Computed values

According to DFT-PBEsol, SiSn in No. 156 has a density of states within about 0.4 eV of the Fermi level of 0.166 states/eV per atom. At the DFT-r2SCAN level, InGaTe2 in R-3m shows a density of states within about 0.4 eV of the Fermi level of 0.408 states/eV per atom. According to DFT-r2SCAN, GeSi₄C in No. 156 has a density of states within about 0.4 eV of the Fermi level of 0.106 states/eV per atom. According to DFT-PBEsol, a neutral Co vacancy (site 1 of 2) in CaZrCo4Si4 in C2/m (30-atom cell) has a density of states within about 0.4 eV of the Fermi level of 0.582 states/eV per atom. At the DFT-PBEsol level, CoPt₂Si₆ in No. 71 shows a density of states within about 0.4 eV of the Fermi level of 0.177 states/eV per atom. At the DFT-PBEsol level, CuSe₂ in No. 58 shows a density of states within about 0.4 eV of the Fermi level of 0.455 states/eV per atom. At the DFT-r2SCAN level, a two-dimensional crystal of WTiTe₃Se shows a density of states within about 0.4 eV of the Fermi level of 0.495 states/eV per atom. At the DFT-r2SCAN level, W substituting for Hf in HfTiN2 in P4/mmm (25% W) shows a density of states within about 0.4 eV of the Fermi level of 0.347 states/eV per atom. At the GFN1-xTB (tight binding) level, a neutral native C interstitial in MoSi₃C₄ in No. 156 (periodic cell with 32 atoms) shows a density of states within about 0.4 eV of the Fermi level of 0.311 states/eV per atom. At the DFT-r2SCAN level, a Pd dopant on a Pt site in PtHg₄ in No. 229 (1 out of 5) shows a density of states within about 0.4 eV of the Fermi level of 0.189 states/eV per atom. At the DFT-PBE level, a neutral Ru-on-Ni antisite defect (next to 5 Mo and 3 Si) in Mo₃RuNi₂Si₃ in No. 156 (periodic cell with 36 atoms) shows a density of states within about 0.4 eV of the Fermi level of 0.458 states/eV per atom. According to DFT-r2SCAN, a neutral C vacancy in alpha-YC₂ (periodic cell with 24 atoms) has a density of states within about 0.4 eV of the Fermi level of 0.235 states/eV per atom.